At the HSE level, a Ga3 V5(100) slab in I-4m2, No. 119 (3.6 Å thick film) shows a work function of 4.06 eV. At the r²SCAN+D3(BJ) level, an ultrathin sheet of zirconium monotelluride in P4/nmm, No. 129 (number of layers: 1) shows a work function of 3.64 eV. According to r²SCAN, a Mo2 Ti1(110) slab in I4/mmm, No. 139 (6.6 Å thick film) has a work function of 4.64 eV. According to GGA-PBEsol, a Sb1 Si1 V1(100) slab in P4/nmm, No. 129 (8.8 Å thick film) has a work function of 4.54 eV. At the r²SCAN level, a Cu3 Hf1 Zr1(010) slab in Cmcm, No. 63 (12.6 Å thick film) shows a work function of 3.39 eV. At the r²SCAN level, the (110) surface of Zr2NbIn in P4/mmm (7.5 Å film) shows a work function of 4.22 eV. According to GGA-PBEsol, a thin (101)-oriented layer of Ir1 Nb1 (~9 Å thick, outermost Nb replaced by Ta) has a work function of 4.83 eV. According to DFT-LDA, a Ca3 Mg4(0001) slab in P63/m, No. 176 (8.2 Å thick film) has a work function of 2.46 eV. At the optB88-vdW level, the (100) surface of CaPt2AlSi in P4/nmm (8.3 Å film) shows a work function of 4.06 eV. At the optB88-vdW level, the (100) surface of YZnSn2 in P4/nmm (8.6 Å film) shows a work function of 3.78 eV. At the optB88-vdW level, the (11-20) surface of LuCuSi in P63/mmc (8.1 Å film) shows a work function of 4.09 eV. At the HISS level, a Mo1 Ni8(100) slab in I4/mmm, No. 139 (14.9 Å thick film) (remark: doubtful: the cells may be in different spin or electronic states, so their differences needn't come from the stated change) shows a work function of 4.79 eV. At the GGA-PBEsol level, the (101) surface of FeBi2 in I4/mcm (10.9 Å film) shows a work function of 4.02 eV. According to r²SCAN+rVV10, the (0001) surface of Au2Sn3 in P63/mmc (6.6 Å film) has a work function of 4.16 eV. At the DFT-LDA level, the (110) surface of W6Mo in C2/m (8.7 Å film) shows a work function of 4.82 eV. At the GGA-PBEsol level, an Ag2 Ca8 Rh1(110) slab in C2/m, No. 12 (10.0 Å thick film) shows a work function of 2.74 eV.